| Crystal | Space group | Method | Elastic constant C44 [GPa] | Elastic constant C55 [GPa] | Elastic constant C66 [GPa] |
|---|---|---|---|---|---|
| orthorhombic Mn₅FeCo₆ | Cmmm | DFT-r2SCAN | 132 | 134 | 89.2 |